Simulation summary

| crystal | space group | theory | result |
|---|---|---|---|
| Cs₂NaTaO₄ | P2₁/m | HSE06 hybrid DFT | computed least direct gap 5.69 eV; computed band gap with spin-orbit coupling 5.66 eV |
| molybdenum diphosphide | Cmc2₁ | DFT (PBEsol) | mean linear thermal expansion at 300 K in the full quasi-harmonic approximation by PBEsol 5.4 10⁻⁶/K; share of the other modes' expansion at 300 K that stiffening modes cancel, by PBEsol 0.0 % |
| Na₂TiMoO₆ | P1̄ | HSE06 hybrid DFT | formation energy -2.35 eV per atom |
| Li₂Hg₃PbBi₄ | P4/mmm | r2SCAN+rVV10 | density 10.55 g/cm³; cohesive energy 2.00 eV/atom; states at Fermi level 0.455 per eV per atom |